compound; symmetry; system; theory; result
RuW3O8; Immm; -; PBEsol+DMFT; "largest lasting moment of a d shell in the paramagnet 0.077 μB; largest instantaneous moment of a d shell 1.252 μB; mass enhancement of the quasiparticles 1.024"
AlGaNP; P1, #1; +2.25% strain applied along the [100] axis; PET-MAD-S 1.6 (machine-learned potential); "energy relative to the unstrained cell 3.798 meV/atom; uniaxial stress, positive in tension 3.506 GPa"
ScSi; Pnma; -; PET-OMAD-S (machine-learned potential); volume 18 Å³/atom
B3 BeTe; -; -; GGA-PBEsol; "mean lattice thermal conductivity at 300 K 85.51 W/(m K); mean lattice thermal conductivity at 300 K with a single isotope of each element 176.3 W/(m K)"